Calculated properties

At the harmonic transition-state theory on r2SCAN+rVV10//rev-vdW-DF2 level, the reaction Ru(C6H6)(chd)* → Ru(chd)* + C6H6* on Ru(10-15) precovered with 5.9 CO per nm² (1.69 nm² cell, chd: 1,3-cyclohexadiene) (remark: the same calculation in rev-vdW-DF2 missed its lab check on clean surfaces' barriers; the barrier may be too high, as the path starts above the reactants' lowest state; any barrier to entering the layer is left out; may be too fast, as any rise to the separated fragments isn't counted) shows a log10 of the reactive uptake coefficient at 300 °C, excluding site blocking by the layer of 0.0.
At the harmonic transition-state theory on RPBE//rev-vdW-DF2 level, the surface step Mo(acac)3* → Mo(CH3C(O)CC(CH3)O)(acac)2* + H* on a slab of Mo(110) carrying 4.6 preadsorbed CH3 per nm² (1.75 nm² cell, acac: acetylacetonate) (remark: any barrier to entering the layer is left out; may be too fast, as any rise to the separated fragments isn't counted) shows a log10 of the reactive uptake coefficient at 300 °C, excluding site blocking by the layer of -33.9.